Cl adsorbed on clean Cu(111), coverage 18.2 nm⁻², 0.66 nm² cell | r2SCAN+rVV10 (remark: a rebuilt layer, which a real surface needn't reach; r2SCAN+rVV10's magnetism here may be an artefact) | pre-modification mean Bader charge of surface Cu that becomes bonded to 2 added Cl -0.03 e | Q<sub>Bader</sub> (mean, after modification) of surface Cu bonded to 2 added Cl 0.39 e | d<sub>bb</sub>(Cu–Cu), mean over intact back bonds, before modification, surface Cu bonded to 2 added Cl 2.511 angstrom | mean bond distance from surface Cu carrying 2 added Cl to its back-bonded Cu neighbours, intact bonds, after modification 2.565 angstrom
unimolecular gas-phase decomposition of SiH<sub>2</sub>(OH) to SiH<sub>2</sub> + OH | B2GP-PLYP-D3(BJ)//ωB97X-D3(BJ) (remark: not checked against measurements) | ΔE<sub>diss</sub>(0 K) 4.30 eV
Rh<sub>7</sub>B<sub>3</sub> [P6<sub>3</sub>mc], r2SCAN structure | r2SCAN + SOC | Sharvin conductance per unit area through the (0001) plane 0.408 ×10¹⁵ S/m² | Sharvin conductance per unit area through the (10-10) plane 0.488 ×10¹⁵ S/m² | Sharvin conductance per unit area through the (11-20) plane 0.487 ×10¹⁵ S/m² | Sharvin conductance per unit area through the (10-11) plane 0.463 ×10¹⁵ S/m²
surface reaction MoI<sub>4</sub>_ads + Si_ads → MoI<sub>3</sub>_ads + SiI_ads on Si-terminated Mo<sub>5</sub>Si<sub>3</sub>(110) | r2SCAN+rVV10//rev-vdW-DF2 (remark: this method puts whole depositions too far uphill) | Δ<sub>r</sub>E for separately adsorbed species -2.11 eV
clean C54-TiSi<sub>2</sub>(001), surface Si atom (bonded to 3 Si and 4 Ti, and to Ru of the adsorbate; 0.7 Å below the adsorbate-free surface's top heavy atom) beside intact adsorbed RuO4, coverage 0.64 per nm² | r2SCAN on r2SCAN+rVV10 geometries (remark: the thin slab distorts; the surface is metastable, as it has a lower form; partly dissociated, with a bond stretched by over 18%; at best metastable, as a reacted form is lower; a bond of the surface opens) | Q<sub>Bader</sub> of Si (ground state) -0.26 e | Bader charge of Si with the core hole (hole charge included) -1.48 e
amorphous In-Ga-Zn oxide (In:Ga:Zn = 2:1:1), O atom (bonded to 1 In and 2 Ga; 2.89 Å from the defect) at interstitial H (charge +1; as a hydroxyl; nearest metals Ga at 2.4 Å, In at 2.7 Å, In at 2.8 Å, Ga at 2.9 Å and Zn at 3.0 Å) | r²SCAN (remark: not checked against measurements; a learned potential made the glass; without the cell's charged background, about 0.2 eV higher per unit of positive charge; with the core hole its sign may differ) | initial-state contribution to the O 1s binding energy shift from the average over O atoms in the defect-free film 0.44 eV | O 1s BE shift (initial state only, same atom, defective minus pristine) 0.00 eV
Cl⁻ production by DEA to gas-phase AlCl(OH)₂ with Al(OH)₂ as the neutral fragment | ωB97M-V//ωB97X-D3(BJ) (remark: not checked against measurements) | 0 K thermochemical threshold energy 1.59 eV
hydrogen-passivated Si(100)-2×1 surface with a single H on every dimer atom, Al atom (in C4H10AlO; bonded to O and C, and to Si of the surface) of the adsorbed product of the step Si-H* + AlMe2(OiPr) → Si-AlMe(OiPr)* + CH4, coverage 0.85 per nm² | PBEsol ΔSCF on r2SCAN+rVV10 geometries (remark: its lab check passed, but had no case like this; its calibration, in a metal, may not carry over; the product may have lower forms) | Al 2p3/2 binding energy (referenced to the vacuum level of the adsorbate-free surface, calibrated to one measured line) 78.09 eV
amorphous mixed oxide of indium, gallium and zinc in the atomic proportions 4:2:3, O atom (neighbours In at 2.11 Å (which has 5 O), In at 2.14 Å (6 O), In at 2.18 Å (5 O); 2.56 Å from the defect) at an O vacancy (charge +2; the missing O was bonded to 1 In, 2 Ga and 1 Zn; nearest metals In at 2.2 Å, Ga at 2.2 Å, Ga at 2.4 Å, Zn at 3.1 Å and Ga at 3.2 Å), 1 eV broadening, energy scale calibrated to ZnO's measured peak | LAK with a full core hole on r2SCAN geometries (remark: such values missed their lab check; a learned potential made the glass; the structure isn't a minimum in HSE06) | oxygen K-edge photoabsorption onset (defined by σ reaching 0.25 Mb) 531.26 eV | intensity-weighted mean energy of the O K-edge absorption (528–548 eV) 537.92 eV | O K-edge NEXAFS peak position (1st of 2) 532.8 eV | absorption peak position E<sub>peak</sub> at the O K edge (peak 2 of 2) 538.0 eV
the gas-phase dissociative electron attachment e⁻ + V(O)H3 → VH3⁻ + O | PBE0-D3(BJ)//ωB97X-D3(BJ) (remark: not checked against measurements) | 0 K thermochemical threshold energy 4.34 eV
gaseous W(CO)2⁺, quartet, cation of: dicarbonyltungsten | r2SCAN-D4//ωB97X-D3(BJ) (remark: the doublet is spin-contaminated, so the true gap may differ much; a ground state's spin is unsure) | electronic energy difference E(doublet) − E(quartet) 0.48 eV
the gas-phase dissociative electron attachment e⁻ + GeFCl3 → GeFCl2 + Cl⁻ | PBE0-D3(BJ)//ωB97X-D3(BJ) (remark: not checked against measurements) | 0 K thermochemical threshold energy 0.27 eV
TiOsSi [Ima2], r2SCAN structure, axes c < a < b | r2SCAN + SOC | average Fermi velocity 2.84 ×10⁵ m/s
the gas-phase dissociation GaHMe2⁻ → GaHMe⁻ + CH3 | ωB97M-V//ωB97X-D3(BJ) (remark: not checked against measurements; the ion is at best metastable) | E<sub>diss</sub> at 0 K 2.10 eV
a Ge vacancy near the interface of pseudomorphic Si0.75Ge0.25 on Si(001), 0.7 Å into the Si0.75Ge0.25 from interface 1, at a site bonded to 4 Si | HSE (remark: one site in one model; one charge is only metastable; a nearby site is lower; a lower state of another sort isn't counted; this method missed its lab check) | E<sub>T</sub>,vert(+2→+1) − E<sub>V</sub>(Si<sub>0.75</sub>Ge<sub>0.25</sub>) -0.04 eV | lattice relaxation energy following the vertical +2 → +1 transition 0.14 eV | mass-weighted atomic displacement on charge capture or emission, ΔQ (+2/+1) 4.0 amu^½ Å
amorphous GaZnO_x (Ga/Zn = 1/1), Ga atom (bonded to 4 O; 3.78 Å from the defect) at an O vacancy (charge +2; the missing O was bonded to 2 Ga and 1 Zn; nearest metals Zn at 2.7 Å, Ga at 2.7 Å, Ga at 3.1 Å, Zn at 3.7 Å and Ga at 3.8 Å) | HSE06 on r2SCAN geometries (remark: such values missed their lab check; a learned potential made the glass) | ⁷¹Ga QCC (C_Q) -14.0 MHz
amorphous GaZnO_x (Ga/Zn = 1/5), Zn atom (bonded to 4 O; to 3 O without the defect; 2.52 Å from the defect) at interstitial H (charge -1; as a hydroxyl; nearest metals Zn at 2.3 Å, Zn at 2.4 Å, Ga at 2.5 Å, Zn at 2.5 Å and Zn at 2.6 Å) | r²SCAN (remark: not checked against measurements; a learned potential made the glass; it may ionize in a larger cell; metals trap two of the electrons, and in HSE06 such forms are almost never as stable as charge +1; includes a lasting rearrangement of the glass; without the cell's charged background, about 0.2 eV higher per unit of positive charge; with the core hole its sign may differ) | initial-state contribution to the Zn 1s binding energy shift from the average over Zn atoms in the defect-free film 0.23 eV | Zn 1s BE shift (initial state only, same atom, defective minus pristine) -0.43 eV
elemental silver [Fm-3m], fluorine interstitial at an intrinsic-type stacking fault with (111) fault plane, relative to its lowest site in the bulk | PBEsol on rescaled r2SCAN geometries (VASP) (remark: not checked against measurements) | segregation energy at a site with 6 silver neighbours, 0.0 Å from the fault centre -0.160 eV
Ru lattice-matched in-plane to an Ag(111) substrate, 1 monolayer | r2SCAN+rVV10 | E<sub>vac</sub> − E<sub>F</sub> 5.15 eV | nearest-neighbor distance from the first layer to substrate Ag 2.82 angstrom | average Bader charge of the first-layer atoms -0.01 e | absolute value of the Hirshfeld-projected spin moment per atom, top layer 1.76 μ_B | d-band centre of the outermost atomic layer, referenced to the Fermi energy -0.97 eV
gas-phase silylation Ru(Me-amd)2(CO)2 + SiH4 → Ru(Me-amd)(SiH3)(CO)2 + HMe-amd, HMe-amd: N,N'-dimethylacetamidine, Me-amd: N,N'-dimethylacetamidinate | transition-state theory with Eckart tunneling on ωB97M-V//ωB97X-D3(BJ) (remark: not checked against measurements) | base-10 logarithm of the limiting high-pressure rate constant k<sub>∞</sub> in cm³ molecule⁻¹ s⁻¹ at 100 °C -23.2 | base-10 logarithm of the limiting high-pressure rate constant k<sub>∞</sub> in cm³ molecule⁻¹ s⁻¹ at 200 °C -21.3 | base-10 logarithm of the limiting high-pressure rate constant k<sub>∞</sub> in cm³ molecule⁻¹ s⁻¹ at 300 °C -20.0 | base-10 logarithm of the limiting high-pressure rate constant k<sub>∞</sub> in cm³ molecule⁻¹ s⁻¹ at 400 °C -19.1
aqueous equilibrium [Fe(CN)4(H2O)2]²⁻ + CN⁻ ⇌ [Fe(CN)5(H2O)]³⁻ + H2O, ligand, in any protonation state: cyanide | LC-ωPBE-D3(BJ)/SMD//B3LYP-D4 with no outer waters (remark: the same calculation in ωB97M-V/SMD missed its lab check; the method's mean absolute error on like measurements is 8.8 log units; a species may have a lower form) | log K for binding at 25 °C 11.9
AlBr2 adsorbed on Al-terminated Al3Ta(110) | rev-vdW-DF2 | net charge of the adsorbed species by Bader analysis -0.43 e | adsorption-induced work function change at a coverage of one adsorbate per 1.4 nm² 0.21 eV | highest harmonic vibrational frequency of the adsorbate 365 cm-1
zinc-blende aluminum arsenide [F-43m], interstitial boron diffusion, path: the lowest for long-range travel, charge +1 | r²SCAN (remark: not checked against measurements) | diffusion barrier 0.34 eV
gaseous Fe(CO)4(PH3), name: tetracarbonyl(phosphine)iron | binary-encounter-Bethe (BEB) theory on Hartree-Fock orbitals with an ωB97M-V threshold (remark: not checked against measurements; its ionization threshold is unsure; Hartree-Fock's electronic state may differ from DFT's) | 50 eV total electron ionisation (EI) cross-section 14.9 Å² | 70 eV total electron ionisation (EI) cross-section 16.8 Å² | 100 eV total electron ionisation (EI) cross-section 17.3 Å² | 200 eV total electron ionisation (EI) cross-section 15.0 Å² | 500 eV total electron ionisation (EI) cross-section 9.54 Å² | 1000 eV total electron ionisation (EI) cross-section 5.99 Å²